Q: What does PBEsol ΔSCF on r2SCAN+rVV10 geometries give for an O atom (in C3H10NOSi; bonded to H and Si; accepting an H bond from O, donating an H bond to O) of the adsorbed product of the step O-SiMe2(NMe2)* + H2O → O-SiMe(NMe2)(OH)* + CH4 (earlier: SiMe2(NMe2)2 binds at O-H and loses NMe2 as HNMe2) on (101) face of alpha-cristobalite SiO2 carrying 4.9 hydroxyls per square nanometre as single silanols (surface coverage 0.61 nm⁻²) (remark: its lab check passed, but had no case like this; the product may have lower forms)?
A: The EB(O 1s) (adsorbate-free surface E_vac = 0, calibrated to one experimental line) is 538.16 eV and the XPS chemical shift of O 1s from the substrate component is 0.22 eV.